Simulation summary

Task: estimate the r2SCAN+rVV10 result for a bilayer of PtSSe (Se-Pt-S from the bottom) on H-MoTe2 in AbA AbC stacking (sites lettered from the bottom, anions in capitals, strained to a common lattice) (remark: not checked against measurements).
Answer: energy change on going from AbA BcA to this stacking 85.41 meV per unit cell, interlayer separation measured between the facing planes of atoms 4.058 Å and electrostatic potential jump from the vacuum below to the vacuum above -780.8 mV